Calculated properties

PBE+D3(BJ) predicts that a Zn atom occupying a Ga lattice site in chalcopyrite CuGaSe2 (1 in 8) (remark: doubtful: it includes the strain energy of another functional's geometry) has a substitution energy of 0.26 eV.
GGA-PBE gives N substituting for C (site 2 of 2) in Si2CGe (R3m) (1 in 8) (remark: doubtful: it includes the strain energy of another functional's geometry) a substitution energy of 0.03 eV.
r²SCAN gives a Mg atom occupying an In lattice site (next to 2 As and 2 Sb) in ordered In0.5Al0.5As0.25Sb0.75 (Pmm2) (1 in 8) (remark: doubtful: it includes the strain energy of another functional's geometry) a substitution energy of 0.06 eV.
GGA-PBE predicts that a Sb atom occupying a Se lattice site (site 3 of 4) in Hf2ZrS2Se4 (P3m1) (1 in 16) (remark: doubtful: it includes the strain energy of another functional's geometry) has a substitution energy of 2.53 eV.
PET-OMat-S (machine-learned potential) predicts that a Mo atom occupying a Hf lattice site in ordered Hf0.25Ti0.75 (P4/mmm) (1 in 8) has a substitution energy of 0.10 eV.
PET-OMAD-S (machine-learned potential) gives an Ag atom occupying a Cu lattice site in BaLaCuBO5 (P4bm) (1 in 4) a substitution energy of 1.08 eV.
r²SCAN+D3(BJ) predicts that a Sn atom occupying a Ga lattice site in GaBP2 (R3m) (1 in 7) (remark: doubtful) has a substitution energy of 2.39 eV.
MACE-MPA-0 (machine-learned potential) predicts that an O atom occupying a N lattice site (site 3 of 8) in ordered Ge0.5Si2.5N4 (Pm) (1 in 16) has a substitution energy of -1.81 eV.